First-principles data

Within DFT-PBE, B2 ErZn (-1% uniaxial strain along [110]) is found to have an electronic DOS in a window of about ±0.2 eV centered on the Fermi energy of 7.950 states/eV per atom, a Fermi velocity averaged over the Fermi surface of 0.467 10⁵ m/s, a spin polarization around the Fermi energy of -92.29 % and a maximum site-projected spin moment of 2.405 μB.
Within rSCAN, MgAl2CSi [P3m1] (at 3 GPa) is found to have an electronic DOS in a window of about ±0.2 eV centered on the Fermi energy of 0.132 states/eV per atom.
C54 TiSi2 [Fddd] (+1.5% uniaxial strain along [100]) was studied in DFT-PBEsol, where its electronic DOS in a window of about ±0.2 eV centered on the Fermi energy equals 0.373 states/eV per atom.
MnP-type nickel monosilicide [Pnma] (+1.6% biaxial strain in the (001) plane) was studied in MS2, where its electronic DOS in a window of about ±0.2 eV centered on the Fermi energy equals 0.244 states/eV per atom.
Pd4Se [P-421c] (+0.5% biaxial strain in the (001) plane) was studied in DFT-r2SCAN, where its electronic DOS in a window of about ±0.2 eV centered on the Fermi energy equals 0.466 states/eV per atom, its energy relative to the unstrained structure equals 0.321 meV per atom and its mean in-plane stress σ∥ (positive = tensile) equals 0.689 GPa.
Within DFT-PBE, Nb4BPTe2 [P-3m1] (-1.5% biaxial strain in the (0001) plane) is found to have an electronic DOS in a window of about ±0.2 eV centered on the Fermi energy of 0.589 states/eV per atom, an energy relative to the unstrained structure of 4.152 meV per atom and a mean in-plane stress σ∥ (positive = tensile) of -2.237 GPa.
Within DFT-r2SCAN, HfCoB [P-62m] is found to have an electronic DOS in a window of about ±0.2 eV centered on the Fermi energy of 0.276 states/eV per atom.
WNbS2Se2 [P3m1] (+2.4% biaxial strain in the (0001) plane) was studied in LDA+SOC, where its electronic DOS in a window of about ±0.2 eV centered on the Fermi energy equals 0.493 states/eV per atom.
LiInAsCl [P-6m2] (on the lattice of LiInPCl) was studied in DFT-PBEsol, where its electronic DOS in a window of about ±0.2 eV centered on the Fermi energy equals 0.908 states/eV per atom and its Fermi velocity averaged over the Fermi surface equals 2.366 10⁵ m/s.
CoNiSi4 [P4/mmm] (-4.5% biaxial strain in the (001) plane) was studied in DFT-r2SCAN, where its electronic DOS in a window of about ±0.2 eV centered on the Fermi energy equals 0.162 states/eV per atom, its energy relative to the unstrained structure equals 40.05 meV per atom and its mean in-plane stress σ∥ (positive = tensile) equals -11.60 GPa.
Within revTPSS, BaNbSb2 [I4/mmm] (remark: doubtful) is found to have an electronic DOS in a window of about ±0.2 eV centered on the Fermi energy of 0.559 states/eV per atom.
TiVN2 [P-6m2] (at 4 GPa) was studied in DFT-PBEsol, where its electronic DOS in a window of about ±0.2 eV centered on the Fermi energy equals 0.510 states/eV per atom and its Fermi velocity averaged over the Fermi surface equals 2.999 10⁵ m/s.
Within GFN1-xTB (tight binding), SnSi3CGe3 [Cm] (-1.5% biaxial strain in the (010) plane) is found to have an electronic DOS in a window of about ±0.2 eV centered on the Fermi energy of 0.118 states/eV per atom, an energy relative to the unstrained structure of 4.385 meV per atom and a mean in-plane stress σ∥ (positive = tensile) of -2.335 GPa.
Within RPBE, Pt3NiSi4 [Pm] (+2% biaxial strain in the (001) plane) is found to have an electronic DOS in a window of about ±0.2 eV centered on the Fermi energy of 0.263 states/eV per atom.
Ti2NbHfSi4 [Pmmm] was studied in DFT-PBE (remark: doubtful: the average over energy may be far from the value at the Fermi level itself, and can even change the other way), where its electronic DOS in a window of about ±0.2 eV centered on the Fermi energy equals 0.584 states/eV per atom.
PdNi2Sn [Fm-3m] was studied in revPBE, where its electronic DOS in a window of about ±0.2 eV centered on the Fermi energy equals 0.671 states/eV per atom and its Fermi velocity averaged over the Fermi surface equals 5.071 10⁵ m/s.
Nb2CP MAX phase was studied in DFT-PBEsol, where its electronic DOS in a window of about ±0.2 eV centered on the Fermi energy equals 0.321 states/eV per atom.
Within r2SCAN+D3(BJ), B2 MgAu is found to have an electronic DOS in a window of about ±0.2 eV centered on the Fermi energy of 0.265 states/eV per atom and a Fermi velocity averaged over the Fermi surface of 14.09 10⁵ m/s.
nickel selenide [P4_2/mmc] was studied in DFT-PBEsol (remark: doubtful: the average over energy may be far from the value at the Fermi level itself, and can even change the other way), where its electronic DOS in a window of about ±0.2 eV centered on the Fermi energy equals 0.545 states/eV per atom.
Within TPSS, KCdWNbO6 [F-43m] is found to have an electronic DOS in a window of about ±0.2 eV centered on the Fermi energy of 0.289 states/eV per atom.
Within DFT (LDA), ZrTaTe4 [P-3m1] (-0.75% uniaxial strain along [11-20]) is found to have an electronic DOS in a window of about ±0.2 eV centered on the Fermi energy of 0.544 states/eV per atom, an energy relative to the unstrained structure of 0.452 meV per atom and a σ (uniaxial, tension positive) of -0.665 GPa.
SnCd2Se2Te [Immm] was studied in DFT-PBE, where its electronic DOS in a window of about ±0.2 eV centered on the Fermi energy equals 0.193 states/eV per atom.
Within DFT (LDA), Ni3Pt [Pm-3m] (on the lattice of Ni3Fe) is found to have an electronic DOS in a window of about ±0.2 eV centered on the Fermi energy of 1.809 states/eV per atom, a spin polarization around the Fermi energy of -31.36 % and a maximum site-projected spin moment of 0.371 μB.
In4NPAs2 [P-42m] (at 0.5 GPa) was studied in DFT-PBEsol (remark: doubtful), where its electronic DOS in a window of about ±0.2 eV centered on the Fermi energy equals 0.073 states/eV per atom.
Within SCAN, aluminum antimonide [R-3m] is found to have an electronic DOS in a window of about ±0.2 eV centered on the Fermi energy of 0.502 states/eV per atom and a Fermi velocity averaged over the Fermi surface of 14.13 10⁵ m/s.
Within DFT-PBE, copper is found to have an electronic DOS in a window of about ±0.2 eV centered on the Fermi energy of 0.292 states/eV per atom, a Fermi velocity averaged over the Fermi surface of 11.27 10⁵ m/s, a G_Hill of 53.63 GPa, an E_VRH of 143.4 GPa, a stiffness matrix element C11 of 181.0 GPa and a stiffness matrix element C12 of 129.6 GPa. In the lab, Cu (Fm-3m) shows a shear modulus of 48 GPa (fcc), a Young's modulus of 120 GPa (hard drawn), a C11 of 168.4 GPa (fcc) and a C12 of 122 GPa (cubic, single crystal, 298 K, adiabatic).
Within DFT-PBE, RuCoNiSi6 [Imm2] is found to have an electronic DOS in a window of about ±0.2 eV centered on the Fermi energy of 0.380 states/eV per atom.
Within DFT-PBE, NaAlGa [P4/nmm] (remark: doubtful) is found to have an electronic DOS in a window of about ±0.2 eV centered on the Fermi energy of 0.378 states/eV per atom.
Ge2Si [I4/mmm] was studied in DFT-r2SCAN, where its electronic DOS in a window of about ±0.2 eV centered on the Fermi energy equals 0.391 states/eV per atom, its Fermi velocity averaged over the Fermi surface equals 11.67 10⁵ m/s and its relative energy E_rel (reference: C2/m structure) equals 615.2 meV per atom.
Within WC, Al2Ni [Fm-3m] is found to have an electronic DOS in a window of about ±0.2 eV centered on the Fermi energy of 0.432 states/eV per atom and a Fermi velocity averaged over the Fermi surface of 8.928 10⁵ m/s.
ZnSe [Fm-3m] was studied in DFT-r2SCAN, where its electronic DOS in a window of about ±0.2 eV centered on the Fermi energy equals 0.261 states/eV per atom and its Fermi velocity averaged over the Fermi surface equals 4.357 10⁵ m/s.
TaVMoSi6 [P2] (+2.4% biaxial strain in the (001) plane) was studied in AM05, where its electronic DOS in a window of about ±0.2 eV centered on the Fermi energy equals 0.458 states/eV per atom.